Task: estimate the DFT-PBE result for a cobalt substitutional on silicon (next to 4 Ge, 5 Ni and 1 Pt) in Pt₂Ni₂GeSi₃ in P4mm (-2% biaxial strain in the (001) plane, 1/12 doping).
Answer: density of electronic states g(E) within roughly 0.4 eV on either side of the Fermi level 0.308 states/eV per atom, spin polarization ratio near the Fermi energy -23.51 %, net spin magnetisation per cell 1.791 Bohr magnetons and maximum local spin moment 1.462 Bohr magnetons